DFT results

Compound, System, Functional, Remark, Adsorption energy difference from the bare surface (positive if weaker) [eV]
AlH3(N(CH3)3) adsorbed on Mo(110) precovered with 2.3 (Cp) per nm², in-plane cell area 1.75 nm², r²SCAN+rVV10//rev-vdW-DF2, the same calculation in rev-vdW-DF2 missed its lab check on clean surfaces; it may split as it lands; an adsorbed state may be short-lived; the clean surface's cell may differ in width, 0.30
N2O on Me-amd-precovered Rh(111) (2.5 Me-amd/nm²), "1.57 nm² cell, Me-amd: N,N'-dimethylacetamidinate", rev-vdW-DF2, this method missed its lab check on clean surfaces; the clean surface's cell may differ in width, -0.29
Ti(CH3)Cl3 adsorbed on Al-terminated γ-TiAl(110) precovered with 17.5 Al per nm², in-plane cell area 1.37 nm², rev-vdW-DF2, this method missed its lab check on clean surfaces; it binds differently on the clean surface, 1.90
IrCp(CO)2 adsorbed on Ir(211) precovered with 7.7 CO per nm², 1.82 nm² cell, r²SCAN+rVV10//rev-vdW-DF2, "the same calculation in rev-vdW-DF2 missed its lab check on clean surfaces; an adsorbate's ring lies on the surface, and has nearly left its metal; an adsorbed state may be short-lived; a pose with a barely broken bond is lower; it may split as it lands", 1.90
SiH4 adsorbed on Br-precovered (7.9 nm⁻²) Si-terminated TaSi2(10-12), in-plane cell area 1.53 nm², RPBE//rev-vdW-DF2, the same calculation in rev-vdW-DF2 missed its lab check on clean surfaces; the surface itself rearranges; it may split as it lands; an adsorbed state may be short-lived; the layer has a lower arrangement that the search missed; may include a further rebuilding of the surface; the clean surface was searched harder than the layer; it binds differently on the clean surface, 0.30
RuCp2 adsorbed on Ru(10-15) precovered with 11.8 H per nm², in-plane cell area 1.69 nm², r²SCAN+rVV10//rev-vdW-DF2, "the same calculation in rev-vdW-DF2 missed its lab check on clean surfaces; an adsorbate's ring lies on the surface, and has nearly left its metal; an adsorbed state may be short-lived; it binds differently on the clean surface", 1.20
Si2H6 adsorbate on CoSi2(111) (Si termination) precovered with diisopropylacetamidinate at 1.3 nm⁻², "1.49 nm² cell, iPr-amd: N,N'-diisopropylacetamidinate", r²SCAN+rVV10//rev-vdW-DF2, the same calculation in rev-vdW-DF2 missed its lab check on clean surfaces; the clean surface's cell may differ in width, 0.03
PF3 adsorbed on Si-terminated PtSi(011) (axes b < a < c) carrying 10.1 preadsorbed Si per nm², in-plane cell area 1.58 nm², rev-vdW-DF2, this method missed its lab check on clean surfaces; it binds differently on the clean surface, 0.15
atomic H adsorbed on Al/Ni-terminated NiAl(110) precovered with 1.2 iPr-dad per nm², "1.64 nm² cell, iPr-dad: 1,4-diisopropyl-1,4-diazabutadiene", rev-vdW-DF2, this method missed its lab check on clean surfaces; the clean surface's cell may differ in width, 0.01
SiH3SiHSiH3 adsorbed on Si-terminated IrSi(011) (b < a < c) precovered with 5.1 F nm⁻², in-plane cell area 1.57 nm², optB88-vdW//rev-vdW-DF2, the same calculation in rev-vdW-DF2 missed its lab check on clean surfaces; a bond is so stretched that an adsorbate may be little more than its pieces; an adsorbed state may be short-lived; an adsorbate has partly split, 0.22
"SiH3SiHSiH3/RhSi(011) (MnP-type, b < a < c setting, Si-terminated) with 12.6 Si/nm² preadsorbed", in-plane cell area 1.58 nm², r²SCAN+rVV10//rev-vdW-DF2, the same calculation in rev-vdW-DF2 missed its lab check on clean surfaces; an adsorbate has partly split; the search may have missed a lower arrangement of the layer; the clean surface was searched harder than the layer, 1.11
TiF4 adsorbed on Al-terminated Al3Ti(110) precovered with 17.1 Al per nm², 1.4 nm² cell, optB88-vdW//rev-vdW-DF2, the same calculation in rev-vdW-DF2 missed its lab check on clean surfaces; it binds differently on the clean surface, 1.89
SiH4 adsorbed on the mixed nickel/silicon-terminated (111) face of NiSi already covered with 6.9 chlorine atoms per square nanometer, in-plane cell area 1.16 nm², rev-vdW-DF2, this method missed its lab check on clean surfaces; it binds differently on the clean surface, -0.02
MoO2Br2 adsorbed on Si-terminated Mo3Si(110) with 8.9 × 10¹⁴ atoms/cm² of predeposited Si, in-plane cell area 1.35 nm², r²SCAN+rVV10//rev-vdW-DF2, the same calculation in rev-vdW-DF2 missed its lab check on clean surfaces; it may split as it lands, 0.52
SiH2I2 adsorbate on a tetragonal WSi2(112) slab with Si termination and a pre-existing W adlayer of 18.5 atoms nm⁻², in-plane cell area 1.24 nm², RPBE//rev-vdW-DF2, the same calculation in rev-vdW-DF2 missed its lab check on clean surfaces; an adsorbed state may be short-lived; it may split as it lands; the layer is metastable; it binds differently on the clean surface, -1.37
CH3 on CoSi(100) with mixed Co/Si termination and an iPr-dad precoverage of 0.6 per nm², "1.56 nm² cell, iPr-dad: 1,4-diisopropyl-1,4-diazabutadiene", r²SCAN+rVV10//rev-vdW-DF2, the same calculation in rev-vdW-DF2 missed its lab check on clean surfaces; the energy of spin polarization is rev-vdW-DF2's; the slab's lower magnetic state isn't used; the clean surface's cell may differ in width, -0.01
adsorbed SiH3N(CH3)2 on the Si-terminated (111) surface of C54-phase TiSi2 at a CH3CH(CH3)O precoverage of 4.4 nm⁻², in-plane cell area 1.36 nm², r²SCAN+rVV10//rev-vdW-DF2, the same calculation in rev-vdW-DF2 missed its lab check on clean surfaces; the surface itself rearranges; the layer rearranges into a lower form than its reference; an adsorbed state may be short-lived; it may split as it lands; the search may have missed a lower arrangement of the layer; it binds differently on the clean surface, 0.77
AlH3(N(CH3)3) adsorbed on Al-terminated RuAl(100) precovered with 2.5 Me-amd per nm², "1.61 nm² cell, Me-amd: N,N'-dimethylacetamidinate", rev-vdW-DF2, this method missed its lab check on clean surfaces; the clean surface's cell may differ in width, 0.50
SiH3SiHSiH3 on Si-terminated tetragonal MoSi2(112) with 1.8 C6H6 nm⁻² preadsorbed, in-plane cell area 1.65 nm², rev-vdW-DF2, this method missed its lab check on clean surfaces; the clean surface's cell may differ in width, 0.13